First-principles data

Calculations on the reaction N-H* + AlEt3 → N-AlEt2* + C2H6 (AlEt3 = triethylaluminium) on amorphous Si3N4 with 4.3 NH2 and 4.3 NH per nm² (1.16 nm² cell, gas at 10 Pa) with transition-state theory on rev-vdW-DF2//r2SCAN+rVV10 (remark: this method missed its lab check on sticking probabilities; its edge-sharing tetrahedra may be unusually reactive; one patch of a glass that a learned potential made; the slab has a lower form) yield a log10 of net reaction events per site per second at 150 °C, disregarding competing reactions of 2.2, a log10 of net reaction events per site per second at 250 °C, disregarding competing reactions of 3.4, a log10 of net reaction events per site per second at 350 °C, disregarding competing reactions of 2.4 and a log10 of net reaction events per site per second at 450 °C, disregarding competing reactions of 1.7.
With transition-state theory on optB88-vdW//r2SCAN+rVV10, we obtain for the reaction Hf(NEtMe)4 → C12H31HfN4* + H* (by C-H scission; Hf(NEtMe)4 = tetrakis(ethylmethylamido)hafnium) at a full inhibitor layer of acetylacetone (enol) (bound by Hacac → C5H7O2* + ½ H2; 2.7 per nm²) on clean W(110) (1.48 nm² supercell, gas pressure 10 Pa) (remark: not checked against measurements; a product has no bond to the surface, and might desorb; assumes that the H is carried off; with estimated vibrations) a log10 of net reaction events per site per second at 150 °C, disregarding competing reactions of -19.1, a log10 of net reaction events per site per second at 250 °C, disregarding competing reactions of -16.9 and a log10 of net reaction events per site per second at 350 °C, disregarding competing reactions of -15.3.
With transition-state theory on r2SCAN+rVV10, we obtain for the reaction Al(iBu)3 → Al(iBu)2* + iBu* (Al(iBu)3 = triisobutylaluminium) on clean Mo(110) (1.54 nm² supercell, gas pressure 10 Pa) (remark: this method missed its lab check on sticking probabilities) a log10 of net reaction events per site per second at 150 °C, disregarding competing reactions of 4.3, a log10 of net reaction events per site per second at 250 °C, disregarding competing reactions of 4.2, a log10 of net reaction events per site per second at 350 °C, disregarding competing reactions of 4.2 and a log10 of net reaction events per site per second at 450 °C, disregarding competing reactions of 4.1.
With transition-state theory on r2SCAN+rVV10, we obtain for the reaction O-H* + Ru(tmm)(CO)3 → O-Ru(CO)3(tmm·H)* (Ru(tmm)(CO)3 = tricarbonyl(trimethylenemethane)ruthenium) at a full inhibitor layer of butyltrihydroxysilane (bound by Si(nBu)(OH)3 + H* → SiC4H11O2* + H2O; 2.8 per nm²) on OH-terminated amorphous SiO2 (4.1 OH nm⁻²) (1.45 nm² supercell, gas pressure 10 Pa) (remark: not checked against measurements; from a constrained structure, not a true saddle; one patch of a glass that a learned potential made; the product can fall back, so it assumes a further step that takes 1 s; the slab has a lower form; the true top may be higher; with estimated vibrations) a log10 of net reaction events per site per second at 150 °C, disregarding competing reactions of -12.3, a log10 of net reaction events per site per second at 250 °C, disregarding competing reactions of -12.7 and a log10 of net reaction events per site per second at 350 °C, disregarding competing reactions of -12.9.
With transition-state theory on rev-vdW-DF2//r2SCAN+rVV10, we obtain for the reaction HfCpCl3 → Hf(C5H5)Cl2* + Cl* (HfCpCl3 = trichloro(cyclopentadienyl)hafnium) at a full inhibitor layer of acetylacetone (enol) (bound by Hacac → C5H7O2* + ½ H2; 2.5 per nm²), less one molecule per cell, on clean Ru(0001) (1.57 nm² supercell, gas pressure 10 Pa) (remark: not checked against measurements; an unconfirmed saddle; the inhibitors move aside, over an unknown barrier; the product can fall back, so it assumes a further step that takes 1 s; with estimated vibrations) a log10 of net reaction events per site per second at 150 °C, disregarding competing reactions of 3.9, a log10 of net reaction events per site per second at 250 °C, disregarding competing reactions of 0.6 and a log10 of net reaction events per site per second at 350 °C, disregarding competing reactions of -1.8.
With transition-state theory on ωB97M-V//r2SCAN+rVV10, we obtain for the reaction O-H* + InMe3 → O-InMe2* + CH4 (InMe3 = trimethylindium) on amorphous Al2O3 with 7.2 OH per nm² (1.11 nm² cell, gas at 10 Pa) (remark: r2SCAN+rVV10 missed its lab check on sticking probabilities; includes a surface proton's move; one patch of a glass that a learned potential made; the slab has a lower form; with estimated vibrations) a log10 of net reaction events per site per second at 150 °C, disregarding competing reactions of 4.3, a log10 of net reaction events per site per second at 250 °C, disregarding competing reactions of 4.3, a log10 of net reaction events per site per second at 350 °C, disregarding competing reactions of 4.2 and a log10 of net reaction events per site per second at 450 °C, disregarding competing reactions of 4.0.
Calculations on the reaction O-H* + HfCp(NMe2)3 → O-Hf(C5H5)(NMe2)2* + HNMe2 (HfCp(NMe2)3 = (cyclopentadienyl)tris(dimethylamido)hafnium) at a full inhibitor layer of 2,2,6,6-tetramethyl-3,5-heptanedione (enol) (bound by Hthd + OH* → C11H19O2* + H2O; 1.7 per nm²) on OH-terminated amorphous HfO2 (6.7 OH nm⁻²) (1.19 nm² supercell, gas pressure 10 Pa) with transition-state theory on rev-vdW-DF2//r2SCAN+rVV10 (remark: not checked against measurements; from a constrained structure, not a true saddle; one patch of a glass that a learned potential made; the final products' energy is unknown; with estimated vibrations) yield a log10 of net reaction events per site per second at 150 °C, disregarding competing reactions of -53.8, a log10 of net reaction events per site per second at 250 °C, disregarding competing reactions of -44.9 and a log10 of net reaction events per site per second at 350 °C, disregarding competing reactions of -38.8.
With transition-state theory on r2SCAN+rVV10, we obtain for the reaction SiH2I2 → SiH2I* + I* at a full inhibitor layer of aniline (bound by aniline → C6H6N* + ½ H2; 4.5 per nm²), less one molecule per cell, on TiN(100) (clean surface) (1.78 nm² supercell, gas pressure 10 Pa) (remark: not checked against measurements; an unconfirmed saddle; the product can fall back, so it assumes a further step that takes 1 s; with estimated vibrations) a log10 of net reaction events per site per second at 250 °C, disregarding competing reactions of -6.6, a log10 of net reaction events per site per second at 400 °C, disregarding competing reactions of -8.0 and a log10 of net reaction events per site per second at 550 °C, disregarding competing reactions of -8.9.